formula, space group, system, method, density of states within about 0.4 eV of the Fermi level [states/eV per atom]
In2Se, P-3m1, "Pb substituting for In, 1 in 18", OFR2, 0.299